r²SCAN+rVV10 run on otherwise H-covered Si(110), reaction SiH2Cl* + H* → SiH2* + HCl(g) (elimination from an adsorbed fragment; the group's Cl leaves with the other site's H) at two bonded surface atoms (Ge-SiH2Cl and Ge-H), 1.25 nm² cell (remark: not checked against measurements) finished: reaction energy to the separated products at the best site found = 2.39 eV
HSE06-D3(BJ)//r²SCAN+rVV10 run on amorphous SiO₂ with 4.1 OH per 100 Å² of surface, reaction O-H* + SiH3(NiPr2) → O-SiH2(NiPr2)* + H2 (SiH3(NiPr2) = (diisopropylamino)silane), 1.45 nm² supercell (remark: r2SCAN+rVV10 missed its lab check on barriers; one patch of a glass that a learned potential made; the adsorbed and transition states count from slightly different forms of the surface; the slab has a lower form) finished: activation energy from the adsorbed state = 1.62 eV